Task: estimate the optB86b-vdW result for a van der Waals heterobilayer of MgCl₂ on ZrS₂, antiparallel, AbC CbA stacked (atomic planes listed from the bottom, A/B/C for anions, layers strained to share one in-plane unit cell) (remark: not checked against measurements).
Answer: relative energy ΔE (reference: AbC AcB stacking) 58.07 meV per unit cell, interlayer distance between facing atomic planes 3.575 Å and electrostatic potential of the top vacuum region relative to the bottom one 118.1 mV

Q: What does r²SCAN+rVV10 give for the removal of one surface atom as GeF(g) on Ge(111), with one H on each top Ge atom, after replacing 7.2 H per nm² by F (1.25 nm² cell) (remark: not checked against measurements; an upper bound)?
A: The removal energy at the easiest site found, with any ligands taken from the surface is 4.47 eV.

Task: estimate the harmonic transition-state theory on RPBE//rev-vdW-DF2 result for Ti(CH₃)Cl₃* → TiCl₃* + CH₃* on Si/Ti-terminated Ti₅Si₃(0001) (remark: the program warned about an electronic state; a stray imaginary mode, so a lower structure may lie near; it probably has a faster way to split).
Answer: log10 k_f(200 °C) in s⁻¹ 7.6, log10 k_f(300 °C) in s⁻¹ 8.6, log10 k_f(400 °C) in s⁻¹ 9.3 and log10 k_b (s⁻¹ per site, unit coverages) at 300 °C -6.1

Q: What does RPBE//rev-vdW-DF2 give for the elementary reaction Al(CH₃)₃(ads) + ZrCl₄(ads) → Al(CH₃)₃Cl(ads) + ZrCl₃(ads) on the Al-terminated (110) surface of ZrAl₃ (D0_23) (remark: this method puts whole depositions too far uphill)?
A: The reaction energy with each species adsorbed separately is 0.76 eV.

Q: What does PBEsol ΔSCF on r²SCAN geometries give for Sn_Hf–Zr_Hf in monoclinic hafnia (charge -2, atom: Sn with 7 O at 2.14 to 2.60 Å, part of the defect) (remark: such values missed their lab check, which had only other elements)?
A: The Sn 3d binding energy minus that of tin substituting for hafnium in charge state 0 is -2.16 eV.

Task: estimate the transition-state theory on rev-vdW-DF2//r²SCAN+rVV10 result for the reaction Si-H* + Al(NMe2)3 → Si-Al(NMe2)2* + HNMe2 (ligand exchange on a hydrogen-ended surface) on Si(100)-(2×1):H (one H per dimer atom) (1.18 nm² surface cell) (remark: not checked against measurements).
Answer: lg(k/s⁻¹) for passage over the barrier from the adsorbed state at 100 °C 3.4, lg(k/s⁻¹) for passage over the barrier from the adsorbed state at 200 °C 5.4, lg(k/s⁻¹) for passage over the barrier from the adsorbed state at 300 °C 6.7 and lg(k/s⁻¹) for passage over the barrier from the adsorbed state at 400 °C 7.7

Task: estimate the DFT-PBEsol result for the band of the bend of OH bonded to two Zr (the 3rd highest in wavenumber of 3 such; 3 modes per cell) at the reacting site before the step O-H* + MoO2Cl2 → O-MoO2Cl* + HCl on hydroxylated m-ZrO₂(001) with 7.5 bridging OH/nm² (1.1 nm² supercell) (remark: not checked against measurements; less sure, as it couples to atoms that were held).
Answer: surface-normal component of the infrared intensity per cell 49 km/mol

Q: What does rev-vdW-DF2 give for the band of the O-H stretch of OH bonded to Zn (one mode per cell) at the reacting site before the step Zn-O-H* + HfCl4 → Zn-O-HfCl3* + HCl (earlier: ZnMe2 binds at O-H and loses Me as CH4, then H2O replaces the grafted group's Me with OH, releasing CH4) on α-cristobalite SiO2(101) with 4.9 single silanols per nm² (1.6 nm² cell)?
A: The mean bond length ⟨r⟩ of the stretching bonds is 0.971 Å.

Task: estimate the DFT-r2SCAN result for a Zn atom (bonded to 4 O; 4.00 Å from the defect) at interstitial H (charge -1; as a hydroxyl; nearest metals Zn at 2.2 Å, Zn at 2.5 Å, Zn at 2.6 Å, In at 2.8 Å and In at 2.9 Å) in amorphous In-Zn oxide (In:Zn = 1:2) (remark: not checked against measurements; a learned potential made the glass; it may ionize in a larger cell; metals trap two of the electrons, and in HSE06 such forms are almost never as stable as charge +1; without the cell's charged background, about 0.2 eV higher per unit of positive charge; with the core hole its sign may differ).
Answer: initial-state ΔBE(Zn 1s) vs. the Zn mean in the defect-free film 0.20 eV and Zn 1s binding energy shift without final-state effects, relative to the same atom in the absence of the defect -0.10 eV

Q: What does DFT-r2SCAN give for P on Si's site with added H near the interface of SiO2 on the polar faces of 4H-SiC (0.8 Å into the 4H-SiC from interface 1, the Si face, (0001), of 4H-SiC against SiO2) (remark: one site in one model; not checked against measurements)?
A: The E_bind(H) w.r.t. H_i 7.0 Å into 4H-SiC, positive if bound, E_F at VBM(4H-SiC) is 1.65 eV and the hydrogen binding energy (> 0 if bound) relative to the interstitial 7.0 Å within 4H-SiC, E_F at mid-gap of 4H-SiC is 2.54 eV.

Task: estimate the rev-vdW-DF2 result for oxygen transfer to the surface (WO₂* → WO* + O*) on tetragonal WSi₂(112) with Si termination and an initial Si adatom density of 16.9 nm⁻² (1.24 nm² surface supercell) (remark: this method puts whole depositions too far uphill; the surface itself rearranges; an adsorbed state may be short-lived; the layer rearranges into a lower form than its reference; the layer has a lower arrangement that the search missed).
Answer: reaction energy with each species adsorbed separately -1.05 eV

Task: estimate the r²SCAN+rVV10 with HSE06 band edges result for H_Se in triclinic Ge₄SSe₃ in P-1, triclinic (ordered alloy, Wyckoff position 2i, coordinated by 3 Ge at an average distance of 2.57 Å) (remark: this method missed its lab check).
Answer: max. stable charge state q 1 e and q_min (lowest stable charge state) -1 e

Task: estimate the DFT-PBEsol result for the band of the symmetric Rh-O stretch of OH bonded to three Rh (one mode per cell) at the reacting site after the step H2O → OH* + H* (H2O dissociates at a bond to H) on bare Rh(111) (1.0 nm² cell) (remark: the product may have lower forms).
Answer: mean bond length ⟨r⟩ of the stretching bonds 2.120 Å

Q: What does HSE06 on r²SCAN geometries give for a Zn atom (bonded to 4 O; 3.88 Å from the defect) at interstitial H (charge -1; as H on metal; nearest metals Zn at 1.6 Å, Zn at 1.9 Å, In at 2.0 Å, Zn at 2.2 Å and In at 3.4 Å) in amorphous In-Ga-Zn oxide (In:Ga:Zn = 5:1:6) (remark: such values missed their lab check; a learned potential made the glass; usually not the lowest form at this charge)?
A: The C_Q (e²qQ/h) of ⁶⁷Zn is -10.2 MHz.

Task: estimate the r²SCAN+rVV10 result for a shorted capacitor of wurtzite ZnO (0001) between RuAl(110) electrodes (8 cation planes thick, CsCl-type RuAl strained to fit the film, abrupt single-domain model, at the interface that the polarization points away from) (remark: not checked against measurements; the electrode is strained by up to 6.2%; an electrode reconstructed).
Answer: O(film)–Al(electrode) contacts per unit interface area 11.1 per nm², shortest O(film)–Al(electrode) distance 1.87 Å, avg. contact length, film O to electrode Al 1.91 Å, Zn(film)–Al(electrode) contacts per unit interface area 2.2 per nm², shortest Zn(film)–Al(electrode) distance 2.72 Å and avg. contact length, film Zn to electrode Al 2.72 Å

Task: estimate the PBEsol ΔSCF on r²SCAN geometries result for Si_B–Hᵢ in h-boron nitride in P6₃/mmc, hexagonal (at the measured lattice, charge 0, atom: Si with 1 H at 1.44 Å and 3 N at 1.68 Å, part of the defect) (remark: such values missed their lab check; the frozen core may make Si's shifts 10 to 20% too large).
Answer: Si 2p binding energy minus that of silicon substituting for boron in charge state +1 -2.12 eV

Task: estimate the DFT-HSE06 result for N substituting for O near the a-SiO₂/a-InGaZnO₄ interface (site in the amorphous InGaZnO₄ film, 1.3 Å off interface 1, bonds to 1 gallium and 2 indium) (remark: one site in one model).
Answer: net spin polarization N↑ − N↓ in charge state +2 1 μB, length of the shortest bond formed by the N atom, with O, charge state +2 1.344 Å, IAO-based partial atomic charge on N at total charge +2 -0.29 e and Hirshfeld spin population of the most spin-polarized atom, N, charge state +2 0.67 μB

Task: estimate the rev-vdW-DF2 result for an ordered monolayer of the alcohol C18H38O (R-OH → RO* + H*, R = octadecyl, H* on a surface anion) on bare MgO(100) (remark: this kind of calculation missed its lab check; at one density or more, protons moved, so the layer isn't quite the equation's product).
Answer: grafting density giving the lowest per-molecule energy (of 3.25, 3.79 and 4.55) 4.55 molecules/nm²

Task: estimate the DFT-r2SCAN result for a Zn atom (bonded to 4 O; 3.35 Å from the defect) at an O vacancy holding one H (charge +1; as H on metal; the missing O was bonded to 3 In; nearest metals In at 2.1 Å, In at 2.2 Å, In at 2.6 Å, Ga at 2.7 Å and Ga at 3.2 Å) in amorphous InGaZnO_x (In/Ga/Zn molar ratio 2/1/3) (remark: such values missed their lab check; a learned potential made the glass).
Answer: C_Q (e²qQ/h) of ⁶⁷Zn 22.7 MHz and quadrupolar asymmetry parameter η_Q 0.73

Q: What does HISS give for an interstitial O₂ molecule in a-InZnO with In:Zn = 1:1 (at a site beside a void where it rests at charge 0 as a triplet O2 molecule, with O bonded to Zn at 2.30 Å, In at 2.46 Å, and O bonded to Zn at 2.47 Å) (remark: a learned potential made the glass; not checked against measurements, and a related check on crystals missed; one site in one model; includes a lasting rearrangement of the glass)?
A: The (-1/-2) thermodynamic transition level below the conduction band edge is 1.54 eV.

Task: estimate the HSE06 ΔSCF on r²SCAN+rVV10 geometries result for an In atom (in C2H6In; bonded to 2 C, and to 2 O of the surface) of the adsorbed product of the step O-H* + InMe3 → O-InMe2* + CH4 on AlN(10-10) with coadsorbed OH and H, one on each first-layer Al and N atom, respectively (1.08 nm⁻² coverage) (remark: not checked against measurements; the surface is metastable, as it has a lower form; the product may have lower forms).
Answer: core-level shift (CLS) of In 3d5/2 relative to indium coordinated by 3 C in a free trimethylindium molecule -1.22 eV

Q: What does r²SCAN with a full core hole give for an O atom (of a hydroxyl; neighbours In at 2.24 Å (which has 6 O), In at 2.27 Å (6 O), In at 2.33 Å (6 O); H at 1.007 Å; 1.01 Å from the defect) at interstitial H (charge +1; as a hydroxyl; nearest metals Zn at 2.2 Å, In at 2.5 Å, In at 2.5 Å, Zn at 2.7 Å and In at 2.8 Å) in In-Zn-O in the amorphous phase (In:Zn at. ratio 5:1) (convolved with a 1 eV broadening function, energies calibrated on the observed peak of ZnO) (remark: such values missed their lab check; a learned potential made the glass)?
A: The oxygen K-edge photoabsorption onset (defined by σ reaching 0.25 Mb) is 533.13 eV, the spectral centroid E_c of the oxygen K-edge absorption in the range 528 to 548 eV is 538.96 eV, the O K-edge XAS peak position (1st of 3 peaks) is 535.0 eV, the E_peak (O K-edge XAS, 2nd of 3 peaks) is 537.6 eV and the O K-edge absorption peak energy (3rd of 3 peaks) is 539.6 eV.

Task: estimate the r²SCAN ΔSCF on HSE06 geometries result for a Ga atom (bonded to 4 O at 1.82 to 1.89 Å; 3.3 Å from the defect's centre; 0.5 Å into the amorphous Al2O3 from the interface) at an O vacancy with added 2 H (charge +4; 2.5 Å into the β-Ga2O3 from the interface) in a stack of amorphous Al₂O₃ layer on beta-Ga₂O₃(-201) (remark: atoms' shifts narrowly missed their lab check; one small model of the interface; the glass has partly ordered; includes a wider rearrangement of the stack; atoms move off their sites; the passivant doesn't stay bonded at the defect).
Answer: ΔE_B(Ga 2p) relative to the same atom in the defect-free system 1.51 eV

Q: What does B2GP-PLYP-D3(BJ)//ωB97X-D3(BJ) give for the gas-phase dissociative ionization e⁻ + Cu(NMe2)2 → Cu(NMe2) + NMe2⁺ (rearranged) + 2 e⁻ (remark: not checked against measurements)?
A: The thermochemical threshold E_th(0 K) is 7.61 eV.